4H-silicon carbide (#186), P_C–Si_C, 4H polytype, charge +1, Cs symmetry
functional: RPBE at r2SCAN's lattice
interatomic distance d_Si–Si from the defect Si, averaged over 4 adjacent Si atoms: 2.150 Å